rock-salt ZrC [Fm-3m], +0.75% biaxial strain in the (001) plane
functional: DFT (PBEsol)
bulk resistivity × MFP, c direction: 32.69 10⁻¹⁶ Ω m²
ΔE vs. the undeformed cell: 2.409 meV/atom
average in-plane stress (tensile positive): 3.999 GPa

Cd2SeS [P-4m2]
functional: MS2
remark: doubtful: it includes the strain energy of another functional's geometry
ΔE_mix vs. F-43m CdS and F-43m CdSe: 6.019 meV/atom

trigonal In2AlP2Sb [P3m1, No. 156], on the lattice of Ga2AlP2Sb
functional: DFT (PBEsol)
density of states within about 0.2 eV of the Fermi energy: 0.134 states/eV per atom

CoOsAl2 [P4/mmm]
functional: DFT-LDA
density of states within about 0.4 eV of the Fermi energy: 0.673 states/eV per atom
ΔE_mix vs. Pm-3m OsAl and Pm-3m CoAl: 23.70 meV/atom